Simulation summary

- AlSc₃Y₂La₂O₁₂ (#81): DFT-PBE (remark: doubtful: it includes the strain energy of another functional's geometry) excess enthalpy over a mechanical mixture of I4̄2m LaYAl₂O₆ and I4̄2m LaYSc₂O₆ 9.031 meV/atom
- ReMoS₂Se₂ (#8), nanosheet, 1 layer: PET-OMAD-S (machine-learned potential) (remark: doubtful: it includes the strain energy of another functional's geometry) formation enthalpy -0.6 eV per atom